First-principles data

At the RPBE-D3//r²SCAN+rVV10 level, SiMe3Cl adsorbed on AlN(10-10), with one OH on each top Al and one H on each top N (not dissociated, surface concentration 1.08E14 cm-2) (remark: not checked against measurements; the surface is metastable, as it has a lower form) shows an adsorption energy (negative if bound) of -0.43 eV.
At the RPBE//rev-vdW-DF2 level, cyclo[CH(SiCl3)CHCHCHCH] adsorbed on a Si/Ti-terminated C54-TiSi2(131) slab (axes a < b < c) (remark: the same calculation in rev-vdW-DF2 missed its lab check; some starts fell apart, so it may be short-lived) shows an adsorption energy (negative if bound) of -0.20 eV and a formation energy (against HCl(g), SiH4(g), CH4(g) and H2(g)) of 4.31 eV.
At the ωB97M-V//r²SCAN+rVV10 level, H2 adsorbed on an amorphous HfO2 surface carrying 6.7 F per nm² (not dissociated, surface concentration 0.84E14 cm-2) (remark: not checked against measurements; one small patch, and a learned potential made the glass; the surface is metastable, as it has a lower form) shows an adsorption energy (negative if bound) of -0.20 eV.
At the r²SCAN+rVV10 level, MoO2Cl2 adsorbed on bare Ag(111) (coverage 0.87 per nm², intact) (remark: this method missed its lab check) shows an adsorption energy (negative if bound) of -0.96 eV.
According to RPBE//rev-vdW-DF2, AlBr3 adsorbed on Al-terminated D023-ZrAl3(110) (remark: the same calculation in rev-vdW-DF2 missed its lab check) has an adsorption energy (negative if bound) of -1.45 eV and a formation energy (against Al(s), HBr(g) and H2(g)) of -4.36 eV.
At the rev-vdW-DF2//r²SCAN+rVV10 level, AlEt3 adsorbed on a free monolayer of WS2 (not dissociated, surface concentration 0.72E14 cm-2) (remark: not checked against measurements; counts from the monomer, though the vapour can be largely dimers) shows an adsorption energy (negative if bound) of -0.73 eV.
At the optB88-vdW//rev-vdW-DF2 level, SiH3N(CH3)2 adsorbed on Si-terminated NbSi2(10-12) precovered with 16.9 Nb per nm² (1.53 nm² cell) (remark: the same calculation in rev-vdW-DF2 missed its lab check on clean surfaces; the surface itself rearranges; the layer rearranges into a lower form than its reference; an adsorbed state may be short-lived; it may split as it lands; the layer is metastable) shows an adsorption energy (negative if bound) of -3.12 eV.
At the rev-vdW-DF2 level, adsorbed WBr5 on the Si-terminated tetragonal-phase WSi2(112) slab with a preadsorbed CH3 coverage of 4.8 nm⁻² (A = 1.24 nm²) (remark: this method missed its lab check on clean surfaces; the surface itself rearranges; the layer rearranges into a higher form than its reference, and a lower one may exist) shows an adsorption energy (negative if bound) of -0.76 eV and a change in adsorption energy from the clean surface (positive if weaker) of 2.66 eV.
At the RPBE//rev-vdW-DF2 level, CHCCHCO* on Al/Ru-terminated RuAl(110) (remark: the same calculation in rev-vdW-DF2 missed its lab check) shows an adsorption energy (negative if bound) of -2.89 eV and a formation energy (against CH4(g), H2O(g) and H2(g)) of 5.92 eV.
At the rev-vdW-DF2 level, CH3OH adsorbed on Mo(110) precovered with 1.7 C6H6 per nm² (1.75 nm² cell) (remark: this method missed its lab check on clean surfaces) shows an adsorption energy (negative if bound) of -0.75 eV.
According to r²SCAN+rVV10//rev-vdW-DF2, Si2H6 adsorbed on the Si-terminated CoSi2(111) surface pre-covered by 9.0 Cl nm⁻² (A = 1.12 nm²) (remark: the same calculation in rev-vdW-DF2 missed its lab check on clean surfaces; the surface itself rearranges; may include a further rebuilding of the surface) has an adsorption energy (negative if bound) of -0.26 eV and a change in adsorption energy from the clean surface (positive if weaker) of 0.08 eV.
According to optB88-vdW//rev-vdW-DF2, Rh(hfac)(CO)2 adsorbed on Rh(111) precovered with 4.5 C2H5 per nm² (1.57 nm² cell, hfac: hexafluoroacetylacetonate) (remark: the same calculation in rev-vdW-DF2 missed its lab check on clean surfaces) has an adsorption energy (negative if bound) of -2.40 eV and a change in adsorption energy from the clean surface (positive if weaker) of 1.01 eV.
According to r²SCAN+rVV10//rev-vdW-DF2, CH3* on Co/Si-terminated CoSi(100) with 6.8 CH3/nm² preadsorbed (A = 1.17 nm²) (remark: the same calculation in rev-vdW-DF2 missed its lab check on clean surfaces; the layer rearranges into a higher form than its reference, and a lower one may exist; the slab's lower magnetic state isn't used) has an adsorption energy (negative if bound) of -1.33 eV and a change in adsorption energy from the clean surface (positive if weaker) of 0.94 eV.
At the rev-vdW-DF2 level, CH3CHCH2 adsorbed on Ir(211) with a precoverage of 7.3 CO nm⁻² (A = 1.09 nm²) (remark: this method missed its lab check on clean surfaces; the layer rearranges into a higher form than its reference, and a lower one may exist; the layer has a lower arrangement that the search missed) shows an adsorption energy (negative if bound) of -1.46 eV and a change in adsorption energy from the clean surface (positive if weaker) of 0.54 eV.
According to RPBE, PH3/ZrN(100), clean surface (not dissociated, surface concentration 0.73E14 cm-2) (remark: the same calculation in r2SCAN+rVV10 missed its lab check; the program warned about an electronic state) has an adsorption energy (negative if bound) of -0.26 eV.
At the r²SCAN+rVV10//rev-vdW-DF2 level, TiF4 adsorbed on Al-terminated Al3Ti(110) precovered with 7.1 CH3 per nm² (1.4 nm² cell) (remark: the same calculation in rev-vdW-DF2 missed its lab check on clean surfaces; the surface itself rearranges; the layer rearranges into a lower form than its reference; an adsorbed state may be short-lived; the layer has a lower arrangement that the search missed; the search may have missed a lower arrangement of the layer; the layer is metastable) shows an adsorption energy (negative if bound) of -1.79 eV and a change in adsorption energy from the clean surface (positive if weaker) of 0.89 eV.
According to ωB97M-V//r²SCAN+rVV10, SiH(NMe2)3 adsorbed on GaN(0001), with OH on three in four of the top Ga atoms and H2O on the rest (not dissociated, surface concentration 0.95E14 cm-2) (remark: not checked against measurements; the slab has an unscreened polarization field; the surface is metastable, as it has a lower form) has an adsorption energy (negative if bound) of -0.71 eV.
According to rev-vdW-DF2, AlH3(N(CH3)3) adsorbed on IrAl(110) terminated by both Al and Ir, precovered with 2.9 CH2CHCH2 per square nanometre (A = 1.02 nm²) (remark: this method missed its lab check on clean surfaces; a bond is so stretched that an adsorbate may be little more than its pieces) has an adsorption energy (negative if bound) of -2.94 eV.
At the r²SCAN+rVV10//rev-vdW-DF2 level, the Ni(CH2CHCH2)2 adsorbate on the NiAl(110) slab with mixed Al–Ni termination and a pre-existing H adlayer of 10.7 atoms/nm² (A = 0.94 nm²) (remark: the same calculation in rev-vdW-DF2 missed its lab check on clean surfaces; the layer rearranges into a higher form than its reference, and a lower one may exist) shows an adsorption energy (negative if bound) of -0.78 eV and a change in adsorption energy from the clean surface (positive if weaker) of 0.31 eV.
At the RPBE level, CO adsorbed on bare TiC(100) (coverage 0.82 per nm², intact) (remark: the same calculation in r2SCAN+rVV10 missed its lab check) shows an adsorption energy (negative if bound) of -1.18 eV.
According to optB88-vdW//rev-vdW-DF2, AlCl3 adsorbed on Al/Sc-terminated Al3Sc(111) precovered with 2.5 (MeCp) per nm² (A = 2.03 nm²) (remark: the same calculation in rev-vdW-DF2 missed its lab check on clean surfaces; the surface itself rearranges; the layer rearranges into a higher form than its reference, and a lower one may exist; an adsorbed state may be short-lived; it may split as it lands; may include a further rebuilding of the surface) has an adsorption energy (negative if bound) of -1.43 eV.
According to RPBE-D3//r²SCAN+rVV10, acetylacetone (enol) adsorbed on amorphous Ta2O5 with 4.7 OH per nm² (coverage 0.79 per nm², intact) (remark: not checked against measurements; one small patch, and a learned potential made the glass; the surface is metastable, as it has a lower form) has an adsorption energy (negative if bound) of -1.25 eV.
According to r²SCAN+rVV10//rev-vdW-DF2, Al(dmap)Cl2 adsorbed on Al/Cu-terminated η2-CuAl(001) (axes b < c < a) (dmap: 1-dimethylamino-2-propoxide) (remark: the same calculation in rev-vdW-DF2 missed its lab check) has an adsorption energy (negative if bound) of -2.22 eV and a formation energy (against Al(s), CH4(g), H2O(g), NH3(g), HCl(g) and H2(g)) of -1.38 eV.
According to r²SCAN+rVV10//rev-vdW-DF2, Ni(CO)4 on Ni/Si-terminated NiSi(111) in the presence of preadsorbed CO (6.9 × 10¹⁴ cm⁻²) (A = 1.16 nm²) (remark: the same calculation in rev-vdW-DF2 missed its lab check on clean surfaces; the surface itself rearranges) has an adsorption energy (negative if bound) of -0.52 eV.